crystal & case & functional & remark & ΔE$_B$(O 1s, initial state) with respect to the pristine-film O average [eV] & defect-induced initial-state shift in the O 1s binding energy of the same atom [eV] \\
\hline
amorphous InGaZnO4 of low density (5.24 g/cm³) & O atom (bonded to 1 In and 2 Ga; 2.99 Å from the defect) at interstitial H (charge -1; as H on metal; nearest metals In at 1.8 Å, In at 2.8 Å, Ga at 3.0 Å, Zn at 3.2 Å and In at 3.3 Å) & DFT (r2SCAN) & not checked against measurements; a learned potential made the glass; usually not the lowest form at this charge; includes a lasting rearrangement of the glass; without the cell's charged background, about 0.2 eV higher per unit of positive charge; with the core hole its sign may differ & 0.47 & 0.00 \\